Simulation summary

r2SCAN gives LiCu3Ge2O6 (space group R-3c) a net magnetic moment μ of 0.00 μ_B/atom.
r2SCAN gives Ti6Fe6H (space group P4/mmm) a net magnetic moment μ of 0.28 μ_B/atom.
HSE06+D3 predicts that Li2HgSnTe4 (space group I-42m) has a net magnetic moment μ of 0.00 μ_B/atom.
r2SCAN+rVV10 gives defect chalcopyrite CdAl2S4 (space group I-4) a net magnetic moment μ of 0.00 μ_B/atom.
r2SCAN gives BiSbS3 (space group P2_1/m) a net magnetic moment μ of 0.00 μ_B/atom.
r2SCAN+U predicts that MgNi2O3 (space group Immm) has a net magnetic moment μ of 0.00 μ_B/atom.
r2SCAN+rVV10 predicts that Ag4Sn (space group I4/m) has a net magnetic moment μ of 0.00 μ_B/atom.
PBEsol predicts that CaIr4B4 (space group P4_2/n) has a net magnetic moment μ of 0.00 μ_B/atom.
r2SCAN gives Mn2Si (space group P4/nmm) a net magnetic moment μ of 0.00 μ_B/atom.
r2SCAN+rVV10 gives LaSc4S6 (space group C2) a net magnetic moment μ of 0.00 μ_B/atom.
r2SCAN gives CsTi2SbO6 (space group P21/m) a net magnetic moment μ of 0.00 μ_B/atom.
r2SCAN predicts that Bi4Ta6Nb12O13 (space group P4/mmm) (remark: the magnetic order is undecided) has a net magnetic moment μ of 0.02 μ_B/atom.
r2SCAN+rVV10 gives nitrogen trifluoride (space group I-43d) a net magnetic moment μ of 0.00 μ_B/atom.
HSE06 gives In2S3 (space group R-3c) a net magnetic moment μ of 0.00 μ_B/atom.
r2SCAN predicts that bismuth pyrotitanate (space group P3_1) has a net magnetic moment μ of 0.00 μ_B/atom.
r2SCAN gives Mg2B2N (space group R-3m) a net magnetic moment μ of 0.00 μ_B/atom.
r2SCAN gives Fe13Si3 (space group Pm-3m) a net magnetic moment μ of 1.95 μ_B/atom.
r2SCAN gives WRe4Al4 (space group I4/mmm) a net magnetic moment μ of 0.00 μ_B/atom.
HSE06 gives Cs2RbTlCu4Ge4Se12 (space group P4cc) a net magnetic moment μ of 0.00 μ_B/atom.
r2SCAN gives K2YScO4 (space group R-3m) a net magnetic moment μ of 0.00 μ_B/atom.
r2SCAN+rVV10 predicts that Na4AgAu (space group P4/mcc) has a net magnetic moment μ of 0.00 μ_B/atom.
PBEsol gives NiTeSe (space group Pnma) a net magnetic moment μ of 0.00 μ_B/atom.
r2SCAN gives thallium metaphosphate (space group P2_1/c) a net magnetic moment μ of 0.00 μ_B/atom.
r2SCAN gives PbNd3Sn3TaO14 (space group P3_121) (remark: 4f moments left out) a net magnetic moment μ of 0.00 μ_B/atom.
r2SCAN predicts that thallium indium disulfide-III has a net magnetic moment μ of 0.00 μ_B/atom.
r2SCAN predicts that α-PbO2-type SnO2 (space group Pbcn) has a net magnetic moment μ of 0.00 μ_B/atom.
HSE06+D3 predicts that Mg3AsP (space group R-3) has a net magnetic moment μ of 0.00 μ_B/atom.
r2SCAN gives Li2CdGeS4 (space group I-42m) a net magnetic moment μ of 0.00 μ_B/atom.
r2SCAN gives CaAuTiNbO6 (space group R3) a net magnetic moment μ of 0.00 μ_B/atom.
r2SCAN predicts that Nb2AsSe2 (space group P6_3/mmc) has a net magnetic moment μ of 0.00 μ_B/atom.
PBEsol gives Sc3HfN4 (space group Cmmm) a net magnetic moment μ of 0.00 μ_B/atom.
r2SCAN predicts that SrLaO2(O2) (space group Cm) (remark: the magnetic order is undecided) has a net magnetic moment μ of 0.17 μ_B/atom.